According to transition-state theory on r2SCAN+rVV10, the reaction GeH2(g) + Cl* → GeH2Cl* (insertion in a surface bond) at a surface Si atom that is rebonded to a step on Si(001)-(2×1):Cl with rebonded SB steps (surface supercell of 4.73 nm²) (remark: not checked against measurements) has a base-10 logarithm of the rate constant (s⁻¹) at 800 °C, with the adsorbed state as the initial state of 7.7 and a base-10 logarithm of the rate constant (s⁻¹) at 1000 °C, with the adsorbed state as the initial state of 8.6.

At the transition-state theory on ωB97M-V//r2SCAN+rVV10 level, the ligand transfer F* + Si(CH3)4 → CH3* + SiF(CH3)3, which hands CH3 to a top Zr atom (originally bonded to 6 F) on β-ZrF₄ (100) surface (cell area 1.54 nm²) (remark: r2SCAN+rVV10 missed its lab check on barriers; a lower path may exist) shows a base-10 logarithm of the forward rate constant in s⁻¹ at 150 °C, with the adsorbed state as the initial state of -6.0, a base-10 logarithm of the forward rate constant in s⁻¹ at 250 °C, with the adsorbed state as the initial state of -2.7 and a base-10 logarithm of the forward rate constant in s⁻¹ at 350 °C, with the adsorbed state as the initial state of -0.4.